Computed values

Compound  Symmetry  System  Theory  Remark  Result
GeIrPtSi  Pm, monoclinic  Al-for-Si substitution (next to 2 Ge, 2 Ir and 4 Pt), doped with 12.5% aluminum  PBE  -  DOS near E<sub>F</sub> (about ±0.4 eV) 0.212 states/eV per atom
Ge7C  P-43m  neutral C interstitial, 32-atom cell  PBE  -  DOS near E<sub>F</sub> (about ±0.4 eV) 0.222 states/eV per atom
C<sub>2</sub>GeSi<sub>3</sub>  I-4m2, tetragonal  -  LDA  -  DOS near E<sub>F</sub> (about ±0.4 eV) 0.192 states/eV per atom
VSi2  P3112  -  r²SCAN  -  DOS near E<sub>F</sub> (about ±0.4 eV) 0.438 states/eV per atom
CSi<sub>5</sub>  C2/m, monoclinic  -  GFN1-xTB (tight binding)  -  DOS near E<sub>F</sub> (about ±0.4 eV) 0.140 states/eV per atom
ZrTiSi4  P2/c  -  vdW-DF-C09  -  DOS near E<sub>F</sub> (about ±0.4 eV) 0.368 states/eV per atom
Hf2CN  Pm  V substituting for Hf (site 1 of 6), 8.33% V  r²SCAN  -  DOS near E<sub>F</sub> (about ±0.4 eV) 0.260 states/eV per atom
Ta<sub>2</sub>Si (tantalum silicide)  I4/mcm, tetragonal  neutral missing Ta atom, 24-site supercell  revPBE  -  DOS near E<sub>F</sub> (about ±0.4 eV) 0.581 states/eV per atom
AgTa<sub>2</sub>Sb<sub>3</sub> (silver tantalum antimonide)  P-4m2, tetragonal  neutral missing Sb atom (5-fold site), 24-site supercell  r²SCAN  -  DOS near E<sub>F</sub> (about ±0.4 eV) 0.567 states/eV per atom
intermetallic SrAl<sub>4</sub>  I4/mmm, tetragonal  neutral missing Sr atom, 25-site supercell  r²SCAN  -  DOS near E<sub>F</sub> (about ±0.4 eV) 0.253 states/eV per atom
Si2CGe  P-4m2  -  GFN1-xTB (tight binding)  -  DOS near E<sub>F</sub> (about ±0.4 eV) 0.143 states/eV per atom
Nb  Im-3m, cubic  -  r²SCAN  -  DOS near E<sub>F</sub> (about ±0.4 eV) 1.352 states/eV per atom
intermetallic W<sub>4</sub>Ni<sub>3</sub>  Fmm2, orthorhombic  Mn-for-W substitution (site 4 of 4), doped with 12.5% manganese  PBE  -  DOS near E<sub>F</sub> (about ±0.4 eV) 0.889 states/eV per atom; near-E<sub>F</sub> spin polarization 3.80 %; net magnetic moment of the simulation cell (spin only) 1.851 μB; maximum site-projected spin moment 2.016 μB
AgCuAl2  P2/m  neutral Ag vacancy, 32-atom cell  PBE  -  DOS near E<sub>F</sub> (about ±0.4 eV) 0.361 states/eV per atom
intermetallic WMoAl<sub>10</sub>  P312, trigonal  neutral missing Al atom (site 2 of 5), 36-site supercell  PBEsol  -  DOS near E<sub>F</sub> (about ±0.4 eV) 0.279 states/eV per atom
AlAs<sub>4</sub>B<sub>3</sub>Ga<sub>4</sub>N<sub>4</sub>  P3m1, trigonal  -  r²SCAN+rVV10  -  DOS near E<sub>F</sub> (about ±0.4 eV) 0.052 states/eV per atom
La<sub>5</sub>Sb<sub>3</sub> (lanthanum antimonide)  P6<sub>3</sub>/mcm, hexagonal  neutral La self-interstitial, 32-site supercell  PBEsol  -  DOS near E<sub>F</sub> (about ±0.4 eV) 1.000 states/eV per atom
intermetallic Mn<sub>2</sub>Co<sub>3</sub>Ni<sub>3</sub>  P-4m2, tetragonal  -  rSCAN  -  DOS near E<sub>F</sub> (about ±0.4 eV) 0.759 states/eV per atom; near-E<sub>F</sub> spin polarization -48.82 %; maximum site-projected spin moment 3.589 μB
intermetallic MgAg<sub>2</sub>Al  Fm-3m, cubic  -  PBEsol  -  DOS near E<sub>F</sub> (about ±0.4 eV) 0.238 states/eV per atom
Nb<sub>2</sub>S<sub>3</sub>Se  P3m1, trigonal  As-for-Se substitution, 1 of 4 replaced  LDA  -  DOS near E<sub>F</sub> (about ±0.4 eV) 0.699 states/eV per atom
Fe  Fm-3m, cubic  -  PBEsol  doubtful  DOS near E<sub>F</sub> (about ±0.4 eV) 1.611 states/eV per atom
RhGe  Pnma  neutral Ge vacancy, 32-atom cell  r²SCAN  -  DOS near E<sub>F</sub> (about ±0.4 eV) 0.474 states/eV per atom
rock-salt CHf  Fm-3m, cubic  neutral missing C atom, 32-site supercell  PBE  -  DOS near E<sub>F</sub> (about ±0.4 eV) 0.183 states/eV per atom
VNbO<sub>4</sub> (vanadium niobium oxide)  Cmmm, orthorhombic  -  PBE  -  DOS near E<sub>F</sub> (about ±0.4 eV) 0.530 states/eV per atom; near-E<sub>F</sub> spin polarization 82.89 %; maximum site-projected spin moment 1.598 μB